Q: What does r²SCAN give for InPt2Zr2 (P42/mnm)?
A: The occupation n_5p per In atom is 2.4 and the DOS-weighted average of E − EF over occupied In 5p states is -2.89 eV.

Q: What does r2SCAN+U give for Ba2FeO5Y (P21/c)?
A: The occupation n_2p per O atom is 5.2 and the VBM-referenced center of mass of the occupied O 2p partial DOS is -1.78 eV.

Task: estimate the r2SCAN+U result for BaYFe4O7 (P21).
Answer: occupation n_5p per Ba atom 5.9, VBM-referenced center of mass of the occupied Ba 5p partial DOS -12.58 eV, occupation n_4d per Y atom 1.2, VBM-referenced center of mass of the occupied Y 4d partial DOS -4.27 eV, occupation n_3d per Fe atom 6.1 and VBM-referenced center of mass of the occupied Fe 3d partial DOS -4.25 eV

Task: estimate the r2SCAN+U result for CFeLi3O7P (P21/m).
Answer: occupation n_3d per Fe atom 6.2, VBM-referenced center of mass of the occupied Fe 3d partial DOS -3.19 eV, occupation n_2p per C atom 1.4, VBM-referenced center of mass of the occupied C 2p partial DOS -7.37 eV, occupation n_3p per P atom 1.1 and VBM-referenced center of mass of the occupied P 3p partial DOS -6.94 eV

Q: What does r²SCAN give for CSc6Se2 (P21/c)?
A: The occupation n_3d per Sc atom is 1.9, the DOS-weighted average of E − EF over occupied Sc 3d states is -1.74 eV, the occupation n_2p per C atom is 3.5, the DOS-weighted average of E − EF over occupied C 2p states is -2.72 eV, the occupation n_4p per Se atom is 4.6 and the DOS-weighted average of E − EF over occupied Se 4p states is -5.30 eV.

Q: What does r²SCAN give for MnAu8 (I4/mmm)?
A: The occupation n_3d per Mn atom is 5.4, the DOS-weighted average of E − EF over occupied Mn 3d states is -3.72 eV, the occupation n_5d per Au atom is 9.8 and the DOS-weighted average of E − EF over occupied Au 5d states is -4.49 eV.

Task: estimate the r²SCAN result for Sc2VGaN (P4/mmm).
Answer: occupation n_3d per Sc atom 1.8, DOS-weighted average of E − EF over occupied Sc 3d states -2.38 eV, occupation n_3d per V atom 3.7, DOS-weighted average of E − EF over occupied V 3d states -1.55 eV, occupation n_4s per Ga atom 1.2 and DOS-weighted average of E − EF over occupied Ga 4s states -6.69 eV

Q: What does r2SCAN+rVV10 give for C19H14N2 (P-1)?
A: The occupation n_2p per C atom is 2.8, the VBM-referenced center of mass of the occupied C 2p partial DOS is -4.65 eV, the occupation n_1s per H atom is 0.7, the VBM-referenced center of mass of the occupied H 1s partial DOS is -5.44 eV, the occupation n_2p per N atom is 3.6 and the VBM-referenced center of mass of the occupied N 2p partial DOS is -3.13 eV.

Task: estimate the r2SCAN+rVV10 result for C18H15F3O2S2 (P-1).
Answer: occupation n_3p per S atom 3.9, VBM-referenced center of mass of the occupied S 3p partial DOS -2.73 eV, occupation n_2p per F atom 5.1 and VBM-referenced center of mass of the occupied F 2p partial DOS -6.37 eV

Q: What does r2SCAN+U+rVV10 give for RbWCl6 (C2/c)?
A: The occupation n_4p per Rb atom is 6.0, the VBM-referenced center of mass of the occupied Rb 4p partial DOS is -9.37 eV, the occupation n_5d per W atom is 4.1, the occupation n_3p per Cl atom is 5.4 and the VBM-referenced center of mass of the occupied Cl 3p partial DOS is -2.50 eV.

Q: What does r2SCAN+rVV10 give for Rb3TlU2Te6 (C2/m)?
A: The occupation n_4p per Rb atom is 6.0, the VBM-referenced center of mass of the occupied Rb 4p partial DOS is -11.32 eV, the occupation n_6s per Tl atom is 1.9, the VBM-referenced center of mass of the occupied Tl 6s partial DOS is -4.26 eV, the occupation n_6p per Tl atom is 1.2 and the occupation n_6d per U atom is 2.4.

Task: estimate the r²SCAN result for AgLa4Sn8 (Pmm2).
Answer: occupation n_5d per La atom 2.2, DOS-weighted average of E − EF over occupied La 5d states -1.89 eV, occupation n_4f per La atom 0.1, DOS-weighted average of E − EF over occupied La 4f states -1.32 eV, occupation n_4d per Ag atom 9.7 and DOS-weighted average of E − EF over occupied Ag 4d states -5.46 eV